Simulation summary

r2SCAN+rVV10 predicts that Ba6S5F in C2/m has a compression modulus of 44 GPa.
DFT-r2SCAN gives Hf2GeAs in R-3m a compression modulus of 128 GPa.
DFT-r2SCAN gives BaGe6N8 in Imm2 a compression modulus of 131 GPa.
DFT-r2SCAN predicts that Hf3Cu4Si4 in Immm has a compression modulus of 164 GPa.